Simulation summary

* Mo (molybdenum) (space group Im-3m, no. 229), kink site on a step edge running along [1-11] on the (110) face, using the kinked (11 7 -2) surface without reconstruction, kink separation 7.2 Å, terraces of width 8.6 Å: GGA-PBEsol (remark: not checked against measurements; depends on the convention for the step's length, here its perpendicular projection) kink formation energy (of one of its two sorts of kink) 392 meV